Computed values

IrO(acac) adsorbed on Ir(111), acac: acetylacetonate by rev-vdW-DF2 -> minimum Ir-Ir bond length between adsorbate and surface 2.51 Å, shortest adsorbate-to-substrate O–Ir bond distance 1.94 Å, longest C-C bond length in the adsorbate 1.50 Å, longest Ir-O bond length in the adsorbate 2.10 Å, longest C-O bond length in the adsorbate 1.30 Å